Calculated properties

At the MACE-MPA-0 (machine-learned potential) level, La2Rh3Ge in R-3m, #166 shows a volume of 19 Å^3/atom. According to vdW-DF-cx, La2Ag3AuSi4 in C222, #21 has an electronic DOS in a window of about ±0.2 eV centered on the Fermi energy of 0.258 states/eV per atom. At the hybrid DFT (HSE06) level, RuGa2 in Fddd (at 3 GPa) shows a frequency of the lowest Γ-point optical mode (negative values denote imaginary frequencies) of 81.00 cm-1. According to DFT (r2SCAN), B4N2AsP in Pm has a volume of 9 Å^3/atom. At the DFT (PBEsol) level, Al3Te2Se in C2/m, #12 (remark: doubtful: the cell and its end members may not have kept one structure) shows a ΔE_mix vs. Fm-3m AlTe and Fm-3m AlSe of 14.13 meV atom⁻¹. At the DFT (PBEsol) level, Ga3AlPAs3 in Pmm2, #25 (under uniaxial strain of -1.5% in the [010] direction) (remark: without LO-TO splitting) shows an ω_max(Γ) of 413 cm-1. At the r2SCAN+rVV10 level, Mg5Se4Te in R3m, #160 shows an effective mass of electrons of 0.21 m_e. According to LAK, HfMg5 in Cmmm (remark: doubtful: it includes the strain energy of another functional's geometry) has a heat of formation of 0.1 eV atom⁻¹.